{"formula": "Hf3RuZn2", "sg": "No. 123", "xc": "r2SCAN", "average Bader volume of Hf [Å^3]": 15.1, "average Bader volume of Ru [Å^3]": 22.0, "average Bader volume of Zn [Å^3]": 18.5}
{"formula": "Na2SnBr6", "sg": "P-31m", "xc": "HSE06", "computed bandgap [eV]": 2.95}
{"formula": "La4Ti5O2S12", "sg": "Amm2", "xc": "r2SCAN", "computed smallest valence-to-conduction band separation at the same k-point [eV]": 0.26}
{"formula": "Sc3Hf3FeAs2", "sg": "P-62m", "xc": "r2SCAN", "average partial charge on scandium by Bader partitioning [e]": 1.43, "average partial charge on hafnium by Bader partitioning [e]": 0.72, "average partial charge on iron by Bader partitioning [e]": -2.48, "average partial charge on arsenic by Bader partitioning [e]": -1.98}
{"formula": "LaNi2Ge3", "sg": "No. 139", "xc": "r2SCAN", "resistivity–mean free path product along the worst axis [×10⁻¹⁶ Ω m²]": 39.1}
{"formula": "Mg4Pd2PtAg", "sg": "No. 166", "xc": "r2SCAN", "resistivity–mean free path product along the worst axis [×10⁻¹⁶ Ω m²]": 10.4}
{"formula": "stannite copper cadmium germanium sulfide", "xc": "r2SCAN", "effective mass of electrons [m0]": 0.16}
{"formula": "CoAl2Se4", "sg": "No. 166", "xc": "r2SCAN+rVV10", "K_0 [GPa]": 38}
{"formula": "EuSn2I6", "sg": "R-3m", "xc": "HSE06", "computed smallest valence-to-conduction band separation at the same k-point [eV]": 2.11}
{"formula": "TlMgTeI", "sg": "No. 156", "xc": "r2SCAN shifted to the HSE06 gap with spin–orbit coupling", "static index of refraction (electronic only)": 2.47, "clamped-ion dielectric permittivity ε(∞)": 6.10, "refractive index at a wavelength of 589 nm": 2.74, "double refraction at long wavelengths": 0.102, "optical anisotropy Δn (589 nm)": 0.129, "absorption threshold for vertical transitions at α = 1 μm⁻¹ [eV]": 2.67}
{"formula": "Ba2Ag2CuZnF14", "sg": "C2/c", "xc": "r2SCAN", "density of states effective mass for electrons [m0]": 13, "effective conduction band density of states (300 K) [cm^-3]": 1.2e+21, "energy difference from the first conduction band to the next with the same spin [eV]": 0.00, "m_h [m0]": 41, "hole DOS mass m_dh [m0]": 9.9, "effective density of states in the valence band at room temperature [cm^-3]": 7.8e+20}
{"formula": "CaLa5Mg4", "sg": "P4/mmm", "xc": "r2SCAN", "elastic tensor component C11 [GPa]": 45.6, "elastic tensor component C12 [GPa]": 23.2, "elastic tensor component C13 [GPa]": 24.2, "elastic tensor component C33 [GPa]": 36.3, "elastic tensor component C44 [GPa]": 30.7, "elastic tensor component C66 [GPa]": 31.0}